Crystal & Space group & System & Theory & Remark & Result \\
\hline
a-SiO2 slab with 4.1 surface OH per nm² & - & reaction [C2F3O2]* + Ru(EtCp)2 → EtCp* + [C2F3O2]Ru(EtCp) (Ru(EtCp)2 = bis(ethylcyclopentadienyl)ruthenium) at a full inhibitor layer of CF3COOH (bound by CF3COOH + OH* → C2O2F3* + H2O; 3.4 per nm²), A = 1.45 nm², P = 10 Pa & transition-state theory on r²SCAN+rVV10 & not checked against measurements; from a constrained structure, not a true saddle; one patch of a glass that a learned potential made; the slab has a lower form; with estimated vibrations & log10 of the reverse rate constant in s⁻¹ (250 °C) 6.5; log10 of the reaction probability per collision (250 °C) -33.4 \\
TaN & P-6m2 & Al on Ta's site, rich limits set by the pure elements or spontaneous vacancies, ignoring other compounds & PBEsol on r²SCAN geometries & not checked against measurements & solution energy (Ta-rich, Al from bulk Al) 2.50 eV; solution energy (N-rich, Al from bulk Al) -0.17 eV \\
gaseous CH3CH2CCH & - & 10 Pa partial pressure, N2 buffer gas at 100 Pa & unimolecular rate theory on ωB97M(2)//PBE0-D3(BJ) & the same calculation in ωB97M-V missed its lab check on main-group rates; faster routes may be missing & log10 of an upper bound on the total one-step unimolecular decomposition rate in s⁻¹ (100 °C) -28.7; log10 of an upper bound on the total one-step unimolecular decomposition rate in s⁻¹ (200 °C) -18.8; log10 of an upper bound on the total one-step unimolecular decomposition rate in s⁻¹ (300 °C) -12.3; log10 of an upper bound on the total one-step unimolecular decomposition rate in s⁻¹ (400 °C) -7.7; temperature at which an upper bound on the total one-step unimolecular decomposition rate reaches 0.01 s⁻¹ 605 °C \\
SiH4 adsorbed on the Mo(110) surface precovered with 2.7 × 10^14 N(CH3)2/cm² & - & supercell area of 1.12 nm² & r²SCAN+rVV10//rev-vdW-DF2 & the same calculation in rev-vdW-DF2 missed its lab check on clean surfaces; the layer rearranges into a higher form than its reference, and a lower one may exist; an adsorbed state may be short-lived; it may split as it lands & adsorption energy (negative if bound) -2.67 eV; change in adsorption energy from the clean surface (positive if weaker) 0.11 eV \\
W(110) (clean surface) & - & reaction Hf(NMe2)4 → C8H23HfN4* + H* (by C-H scission; Hf(NMe2)4 = tetrakis(dimethylamido)hafnium) at a full inhibitor layer of thiophene (bound by thiophene → C4H4S*; 2.7 per nm²), less one molecule per cell,, surface cell area 1.48 nm² & optB88-vdW//r²SCAN+rVV10 & not checked against measurements & transition-state energy (relative to the separated reactants) -0.44 eV; activation barrier (from the adsorbed state) 0.73 eV; shift of the transition-state energy by the inhibitor (inhibited less uninhibited surface, each at its best site) 2.48 eV; reaction energy (from the separated reactants to the adsorbed products) -1.38 eV \\
Ru(0001)-(2×2) with 0.25 ML of O in hcp sites & - & C atom (bonded to 2 H, C and Ru) of intact adsorbed (2,4-dimethylpentadienyl)(ethylcyclopentadienyl)ruthenium, adsorption density 0.99 nm⁻² & r²SCAN ΔSCF on r²SCAN+rVV10 geometries & not checked against measurements & core-level C 1s binding-energy shift (relative to C bonded to 2 H, C and Ru in gaseous Ru(EtCp)(dmpd), after adding the adsorbate-free surface's work function) 0.08 eV; initial-state part of the C 1s shift (relative to C bonded to 2 H, C and Ru in gaseous Ru(EtCp)(dmpd), after adding the adsorbate-free surface's work function) 1.93 eV; final-state (screening) part of the C 1s shift (relative to C bonded to 2 H, C and Ru in gaseous Ru(EtCp)(dmpd), after adding the adsorbate-free surface's work function) -1.85 eV \\
hexagonal lanthanum oxide & P-3m1, trigonal & Sn-on-La substitution, ground-state configuration in each charge state & HSE06 & not checked against measurements & change in formation energy at a hydrostatic volume change of -1.5% (charge +1, Fermi level at the valence band top) -18 meV; change in formation energy at a hydrostatic volume change of +1.5% (charge +1, Fermi level at the valence band top) 2 meV; change in formation energy at -2% biaxial strain in the (001) plane (charge +1, Fermi level at the valence band top) -274 meV; change in formation energy at +2% biaxial strain in the (001) plane (charge +1, Fermi level at the valence band top) 259 meV; change in formation energy at -1% strain under uniaxial stress along [100] in the most favourable orientation (charge +1, Fermi level at the valence band top) 1 meV; change in formation energy at +1% strain under uniaxial stress along [100] in the most favourable orientation (charge +1, Fermi level at the valence band top) 24 meV \\
rocksalt titanium nitride & - & W-on-Ti substitution & r²SCAN & not checked against measurements & relaxation volume 1.1 Å³; slope of the formation energy with tensile biaxial strain in the (001) plane -31 meV/%; slope of the formation energy with tensile strain under uniaxial stress along [100] -13 meV/% \\
TiAl3 (titanium trialuminide) & I4/mmm, tetragonal & diffusion of interstitial O, fast-diffusion direction, almost isotropic & RPBE + harmonic transition-state theory on rescaled r²SCAN geometries and vibrations & not checked against measurements & log10 of the diffusivity in m²/s (100 °C) -10.5; log10 of the diffusivity in m²/s (400 °C) -8.8; log10 of the diffusivity in m²/s (800 °C) -8.0; activation energy of diffusion (Arrhenius slope at 400 °C) 0.31 eV; log10 of the diffusion prefactor D0 in m²/s (400 °C) -6.5 \\
reaction SiCl2F* → SiClF* + Cl* on Ru/Si-terminated CsCl-type RuSi(110) & - & - & rev-vdW-DF2 & the saddle is mainly another motion than the bond's breaking & Si-Cl distance in the transition state (breaking bond) 4.46 Å; magnitude of the transition state's imaginary frequency (rigid slab) 19 cm-1; net Bader charge on the adsorbate in the transition state -0.23 e; zero-point correction to the forward barrier -0.02 eV \\
O in place of one Si atom 0.7 Å below the Si/Ti-terminated TiSi(210) surface & - & axes b < c < a, O relaxes off the site & rev-vdW-DF2 & - & height of O above the clean surface's top atoms -0.88 Å; displacement of O from the lattice site 0.96 Å; distance from O to the nearest Ti 1.85 Å; Bader charge of O -1.26 e; largest displacement of a host atom 0.31 Å \\
Cu(111) (clean surface) & - & reaction Ru(tmm)(CO)3 → Ru(tmm)(CO)2* + CO* (Ru(tmm)(CO)3 = tricarbonyl(trimethylenemethane)ruthenium) at a full inhibitor layer of iodoethane (bound by EtI → C2H5* + I*; 2.7 per nm²), less one molecule per cell,, surface cell area 1.48 nm² & r²SCAN+rVV10 & the inhibitors move aside, over an unknown barrier & Bader charge of the reacting Cu atom at the transition state 0.12 e; Bader charge of the reacting Ru atom at the transition state 0.71 e; Bader charge of the reacting C atom at the transition state 0.72 e \\
Si(001)-(2×1) with all other surface sites capped by H & - & reaction Si3H8(g) → SiH(SiH3)2* + H* (dissociative adsorption) at the two atoms of one dimer (bare Si and bare Si), 2.36 nm² supercell & transition-state theory on HSE06-D3(BJ)//r²SCAN+rVV10 & r2SCAN+rVV10 missed its lab check on barriers & log10 of the rate of crossing the barrier in s⁻¹ (from the gas at 1 Torr, per free site, 400 °C) 4.6; log10 of the rate of crossing the barrier in s⁻¹ (from the gas at 1 Torr, per free site, 600 °C) 3.7; log10 of the rate of crossing the barrier in s⁻¹ (from the gas at 1 Torr, per free site, 800 °C) 3.3; log10 of the rate of crossing the barrier in s⁻¹ (from the gas at 1 Torr, per free site, 1000 °C) 3.0; log10 of the rate constant of crossing the barrier in s⁻¹ (from the adsorbed state, 400 °C) 10.9; log10 of the rate constant of crossing the barrier in s⁻¹ (from the adsorbed state, 600 °C) 11.4 \\
β-Ga2O3 & C2/m & Ti on Ga's site next to a vacancy of Ga, charge 0, spin 1, on the Ga site with 4 O at a mean 1.84 Å and the Ga site with 4 O at a mean 1.84 Å, about C2h symmetry, nucleus: Ga with 4 O at 1.83 to 1.88 Å, 3.25 Å from the atom with the most spin, mean of 4 alike & r²SCAN on HSE06 geometries & the isotropic part lacks core polarization; in a test radical the isotropic part was over 25% off the all-electron value & isotropic ⁶⁹Ga hyperfine coupling a -1.77 MHz; axial ⁶⁹Ga hyperfine coupling b (A∥ = a + 2b) 0.20 MHz \\
4H-silicon carbide & - & vacancy on the Si sublattice, at the k site of the Si sublattice, magnetization 3 μB (charge state -1) and 2 μB (charge state -2), metastable geometry in charge state -1 & DD-r²SCAN & such values missed their lab check & relaxation energy (charge -1, from the geometry of charge -2) 0.36 eV; Huang Rhys factor (charge -1, from the geometry of charge -2) 5.1; effective phonon energy (charge -1, along the -1/-2 configuration coordinate) 62 meV; relaxation energy (charge -2, from the geometry of charge -1) 0.35 eV; Huang Rhys factor (charge -2, from the geometry of charge -1) 4.6; effective phonon energy (charge -2, along the -1/-2 configuration coordinate) 67 meV \\
rock-salt TiC & Fm-3m & r2SCAN structure & r²SCAN + Boltzmann transport with a constant relaxation time & this method missed its lab check on Hall coefficients for a constant mean free path; the mean Hall coefficient's sign depends on the scattering that is assumed & ordinary weak-field Hall coefficient at 295 K (negative if electron-like) -0.921 ×10⁻¹⁰ m³/C \\